We ran r2SCAN meta-GGA on an O atom (bonded to 2 In and 1 Ga; 3.04 Å from the defect) at an O vacancy with one H 3.9 Å away (charge -1; as H on metal; the missing O was bonded to 2 In and 1 Ga; the metals nearest to the vacant site are In at 1.6 Å, In at 2.0 Å, In at 2.9 Å, In at 3.5 Å and Ga at 3.5 Å) in low-density a-InGaZnO4 model with ρ = 5.24 g·cm⁻³ (remark: not checked against measurements; a learned potential made the glass; metals trap two of the electrons, and in HSE06 such forms are almost never as stable as charge +1; without the cell's charged background, about 0.2 eV higher per unit of positive charge; with the core hole its sign may differ) and found that its O 1s binding energy shift without final-state effects, relative to the O average in the defect-free film is 0.12 eV and its initial-state ΔBE(O 1s) vs. the same atom without the defect is -0.34 eV.
We ran r2SCAN meta-GGA on an O atom (neighbours Ga at 1.87 Å (which has 5 O), Ga at 1.95 Å (6 O), Ga at 1.98 Å (5 O), Ga at 2.34 Å (4 O); 3.74 Å from the defect) at an O vacancy (charge 0; the missing O was bonded to 3 Ga; nearest metals Ga at 1.5 Å, Ga at 1.6 Å, Ga at 2.2 Å, Ga at 3.1 Å and Zn at 3.5 Å) in amorphous ternary oxide containing gallium and zinc in a mole ratio of 5 to 1 (remark: not checked against measurements; a learned potential made the glass; with the core hole its sign may differ) and found that its O 1s binding energy shift without final-state effects, relative to the O average in the defect-free film is -0.05 eV and its initial-state ΔBE(O 1s) vs. the same atom without the defect is -0.49 eV.
We ran r2SCAN meta-GGA on an O atom (bonded to 3 In and 1 Ga; 2.51 Å from the defect) at interstitial H (charge -1; as H on metal; nearest metals Ga at 1.7 Å, In at 2.0 Å, Ga at 2.6 Å, In at 3.6 Å and Ga at 3.7 Å) in amorphous ternary oxide containing indium and gallium in a mole ratio of 3 to 1 (remark: not checked against measurements; a learned potential made the glass; usually not the lowest form at this charge; without the cell's charged background, about 0.2 eV higher per unit of positive charge; with the core hole its sign may differ) and found that its O 1s binding energy shift without final-state effects, relative to the O average in the defect-free film is -0.01 eV and its initial-state ΔBE(O 1s) vs. the same atom without the defect is -0.04 eV.
We ran r2SCAN meta-GGA on an O atom (bonded to 2 In, 1 Ga and 1 Zn; 2.64 Å from the defect) at an O vacancy (charge +2; the missing O was bonded to 2 In and 1 Ga; nearest metals Ga at 2.4 Å, In at 2.4 Å, In at 2.4 Å, Zn at 3.0 Å and In at 3.6 Å) in amorphous indium gallium zinc oxide with an atomic ratio of In:Ga:Zn = 1:2:1 (remark: not checked against measurements; a learned potential made the glass; without the cell's charged background, about 0.2 eV higher per unit of positive charge; with the core hole its sign may differ) and found that its O 1s binding energy shift without final-state effects, relative to the O average in the defect-free film is -0.12 eV and its initial-state ΔBE(O 1s) vs. the same atom without the defect is 0.33 eV.
When an O atom (bonded to 2 Ga and 1 Zn; 3.62 Å from the defect) at interstitial H (charge -1; as H on metal; nearest metals Zn at 1.6 Å, Zn at 1.7 Å, Zn at 3.1 Å, Zn at 3.5 Å and Ga at 3.5 Å) in amorphous ternary oxide containing gallium and zinc in a mole ratio of 1 to 5 is calculated with r2SCAN meta-GGA (remark: not checked against measurements; a learned potential made the glass; usually not the lowest form at this charge; includes a lasting rearrangement of the glass; without the cell's charged background, about 0.2 eV higher per unit of positive charge; with the core hole its sign may differ), the O 1s binding energy shift without final-state effects, relative to the O average in the defect-free film is -0.02 eV and the initial-state ΔBE(O 1s) vs. the same atom without the defect is -0.03 eV.
When an O atom (bonded to 3 In and 1 Ga; 3.83 Å from the defect) at an O vacancy holding two H (charge 0; as two H on metals; the missing O was bonded to 1 In and 2 Zn; nearest metals Zn at 2.0 Å, In at 2.0 Å, Zn at 2.3 Å, In at 3.2 Å and Ga at 3.5 Å) in amorphous indium gallium zinc oxide with an atomic ratio of In:Ga:Zn = 3:1:2 is calculated with r2SCAN meta-GGA (remark: not checked against measurements; a learned potential made the glass; with the core hole its sign may differ), the O 1s binding energy shift without final-state effects, relative to the O average in the defect-free film is 0.02 eV and the initial-state ΔBE(O 1s) vs. the same atom without the defect is 0.06 eV.
When an O atom (bonded to 1 In and 3 Zn; to 2 In and 2 Zn without the defect; 2.75 Å from the defect) at interstitial H (charge -1; as a hydroxyl; nearest metals Zn at 2.2 Å, Zn at 2.4 Å, In at 2.5 Å, Zn at 2.7 Å and In at 2.7 Å) in amorphous indium gallium zinc oxide with an atomic ratio of In:Ga:Zn = 5:1:6 is calculated with r2SCAN meta-GGA (remark: not checked against measurements; a learned potential made the glass; it may ionize in a larger cell; metals trap two of the electrons, and in HSE06 such forms are almost never as stable as charge +1; without the cell's charged background, about 0.2 eV higher per unit of positive charge; with the core hole its sign may differ), the O 1s binding energy shift without final-state effects, relative to the O average in the defect-free film is -0.06 eV and the initial-state ΔBE(O 1s) vs. the same atom without the defect is 0.07 eV.
We ran r2SCAN meta-GGA on an O atom (bonded to 1 In and 2 Ga; 3.30 Å from the defect) at interstitial H (charge +1; as a hydroxyl; nearest metals Ga at 2.4 Å, In at 2.6 Å, Ga at 2.7 Å, Ga at 2.9 Å and Ga at 3.0 Å) in amorphous In-Ga oxide (In:Ga = 1:5) (remark: not checked against measurements; a learned potential made the glass; without the cell's charged background, about 0.2 eV higher per unit of positive charge; with the core hole its sign may differ) and found that its O 1s binding energy shift without final-state effects, relative to the O average in the defect-free film is -0.02 eV and its initial-state ΔBE(O 1s) vs. the same atom without the defect is 0.01 eV.
When an O atom (bonded to 1 In and 2 Ga; 3.18 Å from the defect) at an O vacancy (charge 0; the missing O was bonded to 4 In; nearest metals In at 1.7 Å, In at 2.1 Å, In at 2.1 Å, In at 2.3 Å and Ga at 3.3 Å) in amorphous indium gallium zinc oxide with an atomic ratio of In:Ga:Zn = 3:2:1 is calculated with r2SCAN meta-GGA (remark: not checked against measurements; a learned potential made the glass; with the core hole its sign may differ), the O 1s binding energy shift without final-state effects, relative to the O average in the defect-free film is 0.44 eV and the initial-state ΔBE(O 1s) vs. the same atom without the defect is -0.06 eV.
We ran r2SCAN meta-GGA on an O atom (bonded to 3 In and 1 Ga; 3.57 Å from the defect) at an O vacancy (charge +2; the missing O was bonded to 3 In; nearest metals In at 1.8 Å, In at 2.1 Å, In at 2.5 Å, In at 3.3 Å and Ga at 3.3 Å) in amorphous ternary oxide containing indium and gallium in a mole ratio of 2 to 1 (remark: not checked against measurements; a learned potential made the glass; includes a lasting rearrangement of the glass; without the cell's charged background, about 0.2 eV higher per unit of positive charge; with the core hole its sign may differ) and found that its O 1s binding energy shift without final-state effects, relative to the O average in the defect-free film is -0.42 eV and its initial-state ΔBE(O 1s) vs. the same atom without the defect is 0.07 eV.
When an O atom (bonded to 4 Zn; 2.97 Å from the defect) at interstitial H (charge -1; as a hydroxyl; nearest metals Zn at 2.5 Å, Zn at 2.5 Å, Zn at 2.5 Å, Zn at 2.8 Å and Ga at 3.2 Å) in amorphous indium gallium zinc oxide with an atomic ratio of In:Ga:Zn = 1:1:4 is calculated with r2SCAN meta-GGA (remark: not checked against measurements; a learned potential made the glass; it may ionize in a larger cell; metals trap two of the electrons, and in HSE06 such forms are almost never as stable as charge +1; without the cell's charged background, about 0.2 eV higher per unit of positive charge; with the core hole its sign may differ), the O 1s binding energy shift without final-state effects, relative to the O average in the defect-free film is 0.23 eV and the initial-state ΔBE(O 1s) vs. the same atom without the defect is -0.18 eV.
We ran r2SCAN meta-GGA on an O atom (bonded to 2 Ga and 1 Zn; 2.90 Å from the defect) at an O vacancy holding one H (charge +1; as H on metal; the missing O was bonded to 2 Ga and 1 Zn; nearest metals Zn at 1.9 Å, Ga at 2.0 Å, Ga at 3.1 Å, Zn at 3.3 Å and Zn at 3.5 Å) in amorphous ternary oxide containing gallium and zinc in a mole ratio of 1 to 1 (remark: not checked against measurements; a learned potential made the glass; without the cell's charged background, about 0.2 eV higher per unit of positive charge; with the core hole its sign may differ) and found that its O 1s binding energy shift without final-state effects, relative to the O average in the defect-free film is 0.22 eV and its initial-state ΔBE(O 1s) vs. the same atom without the defect is -0.08 eV.
We ran r2SCAN meta-GGA on an O atom (neighbours Zn at 1.87 Å (which has 4 O), Ga at 1.88 Å (5 O), Zn at 1.95 Å (4 O)) in amorphous ternary oxide containing gallium and zinc in a mole ratio of 2 to 1 (defect-free, quenched sample 8) (remark: not checked against measurements; a learned potential made the glass) and found that its O 1s binding energy shift without final-state effects, relative to the O average in the defect-free film is -0.59 eV.
We ran r2SCAN meta-GGA on an O atom (bonded to 3 In and 1 Zn; 3.38 Å from the defect) at an O vacancy holding one H (charge +1; as H on metal; the missing O was bonded to 4 In; nearest metals In at 2.1 Å, In at 2.1 Å, In at 2.5 Å, In at 2.9 Å and Zn at 3.7 Å) in amorphous indium gallium zinc oxide with an atomic ratio of In:Ga:Zn = 10:1:1 (remark: not checked against measurements; a learned potential made the glass; without the cell's charged background, about 0.2 eV higher per unit of positive charge; with the core hole its sign may differ) and found that its O 1s binding energy shift without final-state effects, relative to the O average in the defect-free film is 0.44 eV and its initial-state ΔBE(O 1s) vs. the same atom without the defect is 0.15 eV.
When an O atom (bonded to 1 In and 3 Zn; 3.24 Å from the defect) at an O vacancy with one H 3.4 Å away (charge -1; as H on metal; the missing O was bonded to 4 Zn; the metals nearest to the vacant site are In at 1.8 Å, Zn at 1.9 Å, Zn at 1.9 Å, Zn at 2.7 Å and Zn at 3.1 Å) in amorphous ternary oxide containing indium and zinc in a mole ratio of 1 to 3 is calculated with r2SCAN meta-GGA (remark: not checked against measurements; a learned potential made the glass; it may ionize in a larger cell; metals trap two of the electrons, and in HSE06 such forms are almost never as stable as charge +1; without the cell's charged background, about 0.2 eV higher per unit of positive charge; with the core hole its sign may differ), the O 1s binding energy shift without final-state effects, relative to the O average in the defect-free film is 0.20 eV and the initial-state ΔBE(O 1s) vs. the same atom without the defect is -0.01 eV.
When an O atom (bonded to 3 In and 1 Ga; 3.34 Å from the defect) at an O vacancy holding two H (charge +2; as one H on metal and a hydroxyl; the missing O was bonded to 2 Ga and 1 Zn; nearest metals Ga at 1.8 Å, Ga at 1.9 Å, Zn at 2.6 Å, Ga at 2.9 Å and Ga at 3.7 Å) in amorphous indium gallium zinc oxide with an atomic ratio of In:Ga:Zn = 1:4:1 is calculated with r2SCAN meta-GGA (remark: not checked against measurements; a learned potential made the glass; without the cell's charged background, about 0.2 eV higher per unit of positive charge; with the core hole its sign may differ), the O 1s binding energy shift without final-state effects, relative to the O average in the defect-free film is 0.24 eV and the initial-state ΔBE(O 1s) vs. the same atom without the defect is 0.13 eV.